DFT results

- orthorhombic AgCNS, -1% biaxial strain in the (001) plane: TM (remark: doubtful: it relaxed to a cell whose proportions differ from the given one's by over 8%) energy relative to the unstrained cell 0.633 meV/atom, mean in-plane stress, positive in tension -0.496 GPa
- Ag4Au2TaNbS8 [P-4m2], -3% biaxial strain in the (001) plane: TASK computed band gap 2.01 eV
- Na2SnGeCl6 [R3]: GGA-PBEsol (remark: doubtful) mean electron mass 0.83 m_e
- PdSn2 intermetallic [Fm-3m], +3% uniaxial strain along [001]: HSE06 (remark: doubtful: the k-mesh, or the interpolation on it, may be too coarse) lowest optical phonon at the zone centre (negative if imaginary) 114.8 cm⁻¹
- ordered ZnTe0.5Se0.5 [P-4m2]: r²SCAN volume 25.6 Å³/atom
- zirconium monogermanide [Cmcm], +3% biaxial strain in the (001) plane: HSE06 volume 19.2 Å³/atom
- Ba3AlO4F [I4/mcm]: r²SCAN (remark: without LO-TO splitting) top optical phonon 701 cm-1
- MgZrRhCu intermetallic [F-43m]: rSCAN density of states within about 0.2 eV of the Fermi level 0.686 states/eV per atom, mean Fermi velocity 4.782 10⁵ m/s